Simulation summary

the gas-phase dissociative ionization e⁻ + Hf(NH2)(NMe2) → Hf(NH2) + NMe2⁺ (rearranged) + 2 e⁻ | PBE0-D3(BJ)//ωB97X-D3(BJ) (remark: not checked against measurements) | thermodynamic threshold (T = 0 K) 9.73 eV
Mo (space group Im3̄m), substitutional Al-Ti pair (both on Mo sites), 108-site supercell, pair separation 4.47 Å, lattice-site separation 4.46 Å, 2 common host neighbors | r2SCAN (remark: this method missed its lab check on indium's pairs in Cu and Ag) | binding energy of the complex (positive if association is favoured) -0.059 eV
aqueous-phase scission of the silicon–oxygen bond in SiF₃-OSiH₃ (a molecular model for SiO₂) by H₂O₂ (whose oxygen–oxygen bond stays intact), extra explicit waters: 3, etchant: 1 M, mechanism: associative | ωB97M-V/SMD//B3LYP-D4 (remark: this method missed its lab check) | ΔG(separated reactants → adduct IM3) at 25 °C 44.5 kJ/mol | ΔG(isolated reactants → Si–O cleavage TS4) at 25 °C 58.2 kJ/mol | relative Gibbs energy of the post-reaction complex (25 °C, separated reactants as zero) 45.1 kJ/mol
amorphous Si3N4 with 4.3 NH2 and 4.3 NH per nm², band of the antisymmetric N-C stretch of CH3 bonded to N (mixed with the rock of CH3 bonded to N; the lower in wavenumber of 2 such; one mode per cell) at the reacting site after the step N-H* + Hf(NMe2)4 → N-Hf(NMe2)3* + HNMe2, 1.2 nm² cell | r²SCAN+rVV10 (remark: such values missed their lab check in r2SCAN+rVV10; one small patch, and a learned potential made the glass; the product may have lower forms) | harmonic frequency 1040 cm⁻¹ | vibrational wavenumber in the harmonic approximation with hydrogen exchanged for deuterium 822 cm⁻¹